Simulation summary

[DFT-PBEsol] AgCd2GaSe4 (I-42m), (100) surface, 6.0 Å film: ionization energy = 5.7 eV
[DFT (r2SCAN)] orthorhombic AlGa₂Mg₃(010) surface (Ibam), 14.2 Å thick: surface energy = 0.7 J/m2
[DFT (r2SCAN)] tetragonal NiCuLaGe₂(100) surface (I-4m2), 6.3 Å thick (remark: doubtful): density of states within about 0.2 eV of the Fermi level = 0.657 states/eV per atom
[hybrid DFT (HSE06)] Pd2Ni2AgIn5 (P3m1), neutral In vacancy (site 4 of 5), 30-atom cell: density of states within about 0.4 eV of the Fermi level = 0.342 states/eV per atom
[PET-MAD-S 1.6 (machine-learned potential)] Cs2SiH6 (P-3m1), (11-20) surface, 8.6 Å film: surface energy = 0.4 J/m2
[hybrid DFT (HSE06)] TaCo6Si6 (P6/mmm), (10-11) surface, 10.9 Å film (remark: doubtful: it includes the strain energy of another functional's geometry): surface energy = 2.5 J/m2
[r²SCAN+rVV10] tetragonal Co₂YGe₂(100) surface (P4/nmm), 6.0 Å thick: work function = 4.1 eV
[PBEsol+D3] 3C-SiC (F-43m), Au substituting for Si, 1 in 27 (remark: doubtful): net spin moment of the cell = 0.177 μB, largest spin moment on one atom = 0.035 μB
[hybrid DFT (HSE06)] ZrTiB4 (P6/mmm), (11-20) surface, 7.7 Å film: density of states within about 0.2 eV of the Fermi level = 0.275 states/eV per atom
[rVV10] Sr-åkermanite (Sr2MgSi2O7) (P-421m), Lu substituting for Sr, 1 in 8 (remark: doubtful: it includes the strain energy of another functional's geometry): substitution energy = 1.9 eV
[DFT-PBEsol] SrCaCoMoO6 (I-4) (remark: doubtful: two programs disagree under PBEsol): spin polarisation near the Fermi level = -70.16 %
[DFT (r2SCAN)] tetragonal In₄SbTe₃ (I4/mmm): lattice constant a = 6.198 Å, lattice constant c = 12.32 Å, density = 6.763 g/cm³, mean distance to the nearest neighbour = 3.060 Å, shortest distance between two atoms = 3.021 Å